Formula	Space group	Case	Functional	Remark	Result
amorphous In-Ga-Zn oxide (In:Ga:Zn = 10:1:1)	-	O atom (bonded to 3 In and 1 Zn; 3.37 Å from the defect) at an O vacancy holding one H (charge -1; as H on metal; the missing O was bonded to 3 In and 1 Zn; nearest metals In at 2.1 Å, In at 2.1 Å, Zn at 2.2 Å, In at 2.6 Å and Zn at 3.7 Å)	HSE06 on r²SCAN geometries	such values missed their lab check; a learned potential made the glass; it may ionize in a larger cell; metals trap two of the electrons, and in HSE06 such forms are almost never as stable as charge +1	electric quadrupole coupling constant C_Q of the O-17 nucleus 3.14 MHz
SiC	P63mc	interstitial B at the C core of the basal 90° Shockley partial, 4H polytype, Burgers vector 1/3⟨1-100⟩, line along ⟨11-20⟩, glide plane (0001), core structure: glide set, with the single-period reconstruction, one defect per 12.3 Å of line	r2SCAN meta-GGA	-	nearest-neighbor distance of B in bulk, q = +1 1.74 Å; Löwdin partial charge of B in the bulk for the +1 charge state -0.25 e
clean InAs(110) slab	-	etch step *InBr2 + Br2(g) → *InBr2-Br + Br (on 1 As), where Br is shared with In (Br2 splitting its Br-Br bond; once the site has reacted with 2 Br2), in-plane supercell area: 1.57 nm2	r²SCAN+rVV10	-	length of the newly formed In-Br bond in the product 2.75 Å
O-covered Ta(110) at a coverage of 13.0 O atoms/nm², starting from the clean surface	-	removal of one surface atom as Ta(g), in-plane supercell area: 0.92 nm2	r²SCAN+rVV10	not checked against measurements; an upper bound	minimum removal energy over the sites sampled, any ligands coming from the surface 8.43 eV
polar orthorhombic (Pca21) ZrO2 with Sn on 6.25% of the cation sites	-	epitaxially strained to the (001) plane of the polar phase at 0% biaxial strain, in its own lowest-energy orientation, single Zr30Sn2O64 SQS	HSE06 on r²SCAN+rVV10 geometries	not checked against measurements	ΔE_HOMO relative to the polar Pca2_1 film, aligned at the anions 0.00 eV; CBM position referenced to the CBM of the polar Pca21 film, using anion alignment 0.00 eV
(2×1) Ge(001) with Cl termination everywhere else	-	band of the bend of GeH bonded to three Ge (2 modes per cell) at the reacting site after the step SiH4(g) → SiH3* + H* (at the two atoms of one dimer (bare Ge and bare Ge)), slab model with a cell area of 2.6 nm²	r²SCAN+rVV10	the product may have lower forms	intensity-weighted harmonic frequency ΣI_iω_i/ΣI_i 547 cm^-1; harmonic band position after H → D exchange 390 cm^-1
pre-reactive complex for the protonolysis reaction BBr2OH + H2O → BBr(OH)2 + HBr in the gas phase	-	multiplicity = 1	r²SCAN-D4//ωB97X-D3(BJ)	not checked against measurements	H − H(separated reactants) at 298 K -36.5 kJ/mol
corundum (Al2O3)	-	F_O–H_i, spin-polarized, total moment 1 μB at charge state +1 and 0 μB at charge state 0	r2SCAN meta-GGA	one charge is never the lowest (negative U); such values missed their lab check	reorganization energy in charge state +1, from the optimized geometry of charge state 0 2.91 eV; reorganization energy in charge state 0, from the optimized geometry of charge state +1 2.62 eV
amorphous In-Ga oxide (In:Ga = 1:1)	-	In atom (neighbours O at 1.99, 2.05 and 2.19 Å; H at 1.76 Å; nearest metal In at 3.21 Å; 1.76 Å from the defect) at an O vacancy holding one H (charge +1; as H on metal; the missing O was bonded to 3 In and 1 Ga; nearest metals In at 2.5 Å, In at 2.5 Å, In at 2.7 Å, Ga at 2.7 Å and In at 3.0 Å)	r2SCAN meta-GGA	not checked against measurements; a learned potential made the glass; includes a lasting rearrangement of the glass; without the cell's charged background, about 0.2 eV higher per unit of positive charge; with the core hole its sign may differ	initial-state In 1s core-level binding energy shift relative to the In average in the defect-free film 0.55 eV; In 1s binding energy shift in the initial-state approximation, relative to the same atom without the defect 0.50 eV
orthorhombic Sb2Se3	Pnma	Li on Sb's site, on the 4c site with 6 Se neighbours at a mean 2.95 Å	HSE06 hybrid DFT	-	(2-/0) CTL above the VBM 0.45 eV; (2-/0) CTL below the CBM 1.00 eV
reaction Ir(EtCp)(chd)* → Ir(cyclo[C(CH2CH2)CHCHCHCH])(chd)* + H* on Ir(100)	-	chd: 1,3-cyclohexadiene	harmonic transition-state theory on r²SCAN+rVV10//rev-vdW-DF2	the same calculation in rev-vdW-DF2 missed its lab check on barriers; an adsorbate's ring lies on the surface, and has nearly left its metal	common logarithm of the rate constant of the back reaction in s⁻¹ per site, at 300 °C and unit coverages -30.0
intermediate in the aqueous oxidation of the Ge-Si bond of GeH2(OH)-SiH3 (a cluster model of SiGe) by H2O2 with NH3	-	3 further explicit waters, etchant at 1 mol/L, its parts already together, multistep oxidation; at this point: with the bond whole	ωB97M-V/SMD//B3LYP-D4	-	Wiberg index of the scissile Ge–Si bond to the leaving group 0.92; IAO charge on the central Ge atom 0.57 e; IAO charge on the leaving Si 0.56 e
one additional Rh atom in an amorphous SiOₓ network with x = 1.75	-	most stable site in each amorphous cell, cell-averaged	PBEsol on r²SCAN geometries	not checked against measurements; the glass is a bond-switching model; charge or spin leaves the guest in some cells; an electronic state is unsure; inside a band	(+/3+) CTL above the VBM -1.18 eV
clean Ag(111)	-	surface Ag atom (bonded to 9 Ag, and to Cl of the adsorbate; level with the adsorbate-free surface's top heavy atom; one of 3 alike) beside the adsorbed product of the step MoO2Cl2 → MoO2Cl* + Cl*, 0.87 nm⁻² coverage	PBEsol ΔSCF on r²SCAN+rVV10 geometries	its lab check passed, but had no case like this; the product may have lower forms	Ag 3d5/2 binding energy (referenced to the Fermi level, calibrated to one measured line) 368.08 eV; Ag 3d5/2 chemical shift referenced to the substrate's own Ag 3d5/2 line -0.23 eV
diamond(100)-(2×1), with one H on each dimer atom	-	etch step (*C)2(*CH)CH + H(g) → (*C)(*CH)CH2 + *C• (H• breaking the C-C back bond), 1.01 nm² cell	ωB97M-V//r²SCAN+rVV10 with a CCSD(T) cluster correction	this method missed its lab check on barriers; semilocal DFT tends to lower or remove radicals' barriers	activation energy from the adsorbed state 1.79 eV; transition-state energy vs. reactants at infinite separation 1.81 eV; reverse activation energy 1.03 eV; Ea,overall (largest rise from any state to a later one) 1.81 eV
wurtzite BeO	-	point defect Rh_Be	DD-RSH-CAM	less sure for a partly filled d or f shell; the host's gap may be too wide	(2-/-) CTL above the VBM 8.85 eV; (2-/-) CTL below the CBM 2.81 eV; (3-/2-) CTL above the VBM 9.52 eV; (3-/2-) CTL below the CBM 2.14 eV
monoclinic HfO2	P21/c	Ba_Hf–Li_i, charge -1, atom: Ba with 8 O at 2.37 to 3.28 Å, part of the defect	HSE06 ΔSCF on r²SCAN geometries	such values missed their lab check, which had only other elements	Ba 3d core-level binding energy shift relative to substitutional Ba on the Hf site in charge state -2 0.38 eV
O2/monoclinic ZrO2(001) adsorption system, bare surface	-	molecular adsorption, coverage 0.93 nm⁻²	ωB97M-V//r²SCAN+rVV10	not checked against measurements; the surface is metastable, as it has a lower form	E_slab+ads − E_slab − E_ads,free -0.25 eV
zircon-type HfSiO4	-	point defect Mn_Hf, charge -2, spin 5/2, about D2d symmetry, nucleus: Si with 4 O at 1.60 to 1.64 Å, 3.0 Å from the atom with the most spin, mean of 2 alike	r²SCAN on HSE06 geometries	the isotropic part lacks core polarization	²⁹Si a_iso 0.22 MHz; anisotropic ²⁹Si hyperfine constant b (A∥ = a + 2b) -0.54 MHz
the reaction Ni(tmeda)Cl2(g) + 5/3 Al(CH3)3(g) → NiAl(s) + 2/3 AlCl3(g) + tmeda(g) + 5/2 C2H4(g) + 5/2 H2(g)	-	tmeda: tetramethylethylenediamine	optB88-vdW//rev-vdW-DF2	this method missed its lab check, putting depositions too far uphill	E_elec(products) − E_elec(reactants) 0.08 eV; thermodynamic driving force as ΔG of reaction at 200 °C, each gas at 1 bar -2.63 eV; thermodynamic driving force as ΔG of reaction at 300 °C, each gas at 1 bar -3.09 eV; thermodynamic driving force as ΔG of reaction at 400 °C, each gas at 1 bar -3.54 eV
amorphous indium gallium zinc oxide with an atomic ratio of In:Ga:Zn = 4:2:3	-	O atom (bonded to 1 In, 1 Ga and 2 Zn; 3.18 Å from the defect) at an O vacancy holding one H (charge -1; as H on metal; the missing O was bonded to 1 In, 1 Ga and 2 Zn; nearest metals Ga at 1.7 Å, Zn at 1.9 Å, Zn at 1.9 Å, In at 2.6 Å and Ga at 3.2 Å)	r2SCAN meta-GGA	not checked against measurements; a learned potential made the glass; metals trap two of the electrons, and in HSE06 such forms are almost never as stable as charge +1; without the cell's charged background, about 0.2 eV higher per unit of positive charge; with the core hole its sign may differ	initial-state O 1s core-level binding energy shift relative to the O average in the defect-free film -0.16 eV; O 1s binding energy shift in the initial-state approximation, relative to the same atom without the defect -0.05 eV
Si(100)-(2×1), with one H on each dimer atom	-	one impact of a neutral 25 eV Ar atom, incident along the normal, on a line that passes 0.35 Å from H 1.4 Å above the top and 0.28 Å from Si at the top, slab at 0 K	r²SCAN molecular dynamics	one trajectory, not a mean	kinetic energy of the remaining atoms at the end of the simulation (544 fs) 3.79 eV; increase in potential energy at the end of the 544 fs run 12.32 eV; energy dissipated by the damping representing the surrounding solid by the end of the 544 fs run 7.98 eV
RhSi	Pnma	Au migration by the vacancy mechanism, on Rh's site, paired with a vacancy of Rh, axes b < a < c	r2SCAN meta-GGA	-	Bader atomic charge of gold in the transition-state configuration -0.91 e; magnetic moment of Au at the transition state 0 Bohr magnetons; relaxation volume at the saddle point 7.0 Å^3; closest Au-Si contact in the saddle-point configuration 2.46 Å; closest Au-Rh contact in the saddle-point configuration 2.92 Å
a free-standing (-111) film of 6 cation layers cut from monoclinic (P21/c) Hf0.5Zr0.5O2	-	Hf and Zr in alternate planes, with 2 H2O taken up on each face, doped with 2 Gd for Hf and 1 O vacancy per 44 Å² cell, dopants in the second cation layer at the face with the higher vacuum level before doping	one-shot HSE06 on r²SCAN+rVV10 orbitals and geometries	not checked against measurements; sensitive to the arrangement of H; the k-mesh can miss a band edge; 4f levels left out	ionisation energy at the face with the higher vacuum level before doping 6.88 eV; ionisation potential at the surface with the lower vacuum level before doping 7.27 eV; EA of the face with the higher vacuum level before doping 1.36 eV; χ at the face whose vacuum level was lower before doping 1.75 eV; calculated E_gap (counting any surface states) 5.52 eV